Simulation summary

Calculations on a two-dimensional (2D) nanosheet of tungsten telluride WTe2 [Pmn2_1, no. 31] (layer number N = 1) with r2SCAN+rVV10 (remark: doubtful: the average over energy may be far from the value at the Fermi level itself, and can even change the other way) yield a D(E) averaged from about 0.2 eV below to about 0.2 eV above E_F of 0.148 states/eV per atom.

With PBEsol, we obtain for the (10-10) surface of dhcp K [P63/mmc] (4.1 Å film) a D(E) averaged from about 0.2 eV below to about 0.2 eV above E_F of 0.821 states/eV per atom.

With PBEsol, we obtain for the (11-20) surface of ordered In0.5Ga0.5P0.5Sb0.5 [P3m1, no. 156] (8.4 Å thick film) an electron affinity of 3.89 eV.

Calculations on a neutral Va_F center in RbAsF6 [R-3, no. 148] (24-atom host supercell) with PBEsol yield a net magnetic moment of the simulation cell (spin only) of 1 μB and a maximum local spin moment of 0.123 μB.

With PBE, we obtain for the vanadium niobium nitride V2NbN3 [P-62m, no. 189] (remark: doubtful: it includes the strain energy of another functional's geometry) an enthalpy of formation of -1.02 eV per atom.

Calculations on Al4Ga4N4As3P [R3m, no. 160] with MACE-MPA-0 (machine-learned potential) yield an enthalpy of formation of -0.36 eV per atom.

Calculations on a neutral H_i center in lithium silver chloride LiAgCl2 [Pmn2_1, no. 31] (+0.5% biaxial strain in the (001) plane, 32-atom supercell) with r²SCAN yield a net magnetic moment of the simulation cell (spin only) of 1 μB and a maximum local spin moment of 0.171 μB.

With WC, we obtain for the (11-20) surface of InAlSbBi [R3m, no. 160] (9.2 Å thick film) (remark: doubtful: it includes the strain energy of another functional's geometry) a γ_surf of 0.44 J/m^2.